Formula, Symmetry, Theory, Incompressibility [GPa]
hexagonal AuTi4SiN2, P-6m2, HSE06 hybrid DFT, 200
tetragonal MgNiY2, P4/mmm, GGA-PBEsol, 57
trigonal NbZr2HfN4, P3m1, GGA-PBEsol, 284
orthorhombic Ni5Nb, Cmmm, r2SCAN meta-GGA, 226
Ti3W5, Pmm2, GGA-PBEsol, 233
tetragonal CuLiBa2, P4/mmm, GGA-PBEsol, 16
monoclinic Sc6N3SO2, C2/m, MACE-MPA-0 (machine-learned potential), 175
WPdNi2, I-4m2, MACE-MPA-0 (machine-learned potential), 240
Al8NP7, P-4m2, GFN1-xTB (tight binding), 71
rhombohedral Hf3N, R-3c, PET-MAD-S 1.6 (machine-learned potential), 143
CoAl3, Cmcm, GGA-PBEsol, 128
trigonal ScLi3As2, P-3m1, PET-MAD-S 1.6 (machine-learned potential), 58
orthorhombic Zn2Pt2Rh2MoNb, C222, GGA-PBEsol, 244
trigonal PbSnGe2, P3m1, GGA-PBEsol, 47
trigonal Sc2CF2, P-3m1, HSE06+D3(BJ), 88
tetragonal Ca2RbCsAs2, P4mm, MACE-MPA-0 (machine-learned potential), 22
BaCuSn2Ge, I4mm, HISS, 57
LiHfPdIn, F-43m, SevenNet-l3i5 (machine-learned potential), 101
tetragonal TiZnAg2Te4, I-4, GGA-PBEsol, 50
tetragonal Au3Sc2Y, P4/mmm, PET-OMat-S (machine-learned potential), 94
Sc2NiAl, P4/mmm, GGA-PBEsol, 95
orthorhombic PbSnSi2O8, Cmm2, GGA-PBEsol, 208
monoclinic Nb2W2S4Te3Se, Pm, rVV10, 46
trigonal TiCdTeO6, P312, GGA-PBEsol, 123
tetragonal PtBaNa2O4, I-4m2, HSE06 hybrid DFT, 66
ScPt5P, P4/mmm, GGA-PBEsol, 234
trigonal Sn2Co2Ni, P3m1, PET-OMat-S (machine-learned potential), 127
YFeOSe2, C2/m, GGA-PBEsol, 107
hexagonal AgBa2LiAs2, P-6m2, GGA-PBEsol, 46
trigonal Zn2Pt2LaMg, P-3m1, HSE06 hybrid DFT, 97
cubic Cu7Ni, Fm-3m, PET-OMat-S (machine-learned potential), 152
orthorhombic Al3GaInP5, Imm2, GFN1-xTB (tight binding), 71